r²SCAN run on Ag2V3PoS6 in P-62m finished: net spin moment = 0.00 μ_B/atom
r2SCAN+rVV10 run on ZnMnGa4Se8 (zinc manganese gallium selenide) in No. 5 finished: net spin moment = 0.00 μ_B/atom